Simulation summary

cubic TbAs in Fm-3m, under uniaxial strain of -0.5% in the [110] direction by MACE-MPA-0 (machine-learned potential) => E_strained − E_unstrained 0.216 meV/atom, axial stress under uniaxial loading (tensile positive) -0.551 GPa